Simulation summary

Within SCAN+rVV10, Mg2RuGa3 in R-3m is found to have a density of states N(E) averaged over approximately EF ± 0.4 eV of 0.363 states/eV per atom. Within DFT (PBEsol), a neutral indium vacancy (10-fold site) in Au3In4 in C2/m (28-atom host supercell) is found to have a density of states N(E) averaged over approximately EF ± 0.4 eV of 0.370 states/eV per atom. Zr substituting for Ti (site 6 of 6) in Ti5O9 in P-1 (1 in 10) was studied in MGGAC, where its density of states N(E) averaged over approximately EF ± 0.4 eV equals 0.364 states/eV per atom, its spin polarization near EF equals 74.08 %, its net μ_spin per cell equals 3.996 μ_B and its maximum atom-resolved spin moment equals 0.461 μ_B. The (100) surface of BaIrGe in P4/nmm (6.3 Å film) was studied in DFT (PBEsol), where its surface energy per unit area equals 0.83 J/m². Within r2SCAN+D3(BJ)-ATM, MgTiN2 in R-3m is found to have a V/N of 9.7 Å³ per atom. the NaReF6 (001) surface in Fm-3m (thickness t = 4.2 Å) was studied in DFT-LDA, where its magnetization M equals 0.25 μB/atom. Pb3Sn3SeTe5 in P2/m was studied in MACE-MPA-0 (machine-learned potential), where its formation enthalpy equals -0.39 eV/atom. CdAl4Sb2As2Se in Pm was studied in r2SCAN meta-GGA, where its E_onset (α = 10 μm⁻¹) equals 2.654 eV, its power reflection coefficient at 589 nm equals 30.30 %, its index of refraction at 589 nm equals 3.445, its extinction coefficient k at 589 nm equals 0.118, its index of refraction at 193 nm equals 1.334 and its extinction coefficient k at 193 nm equals 2.379.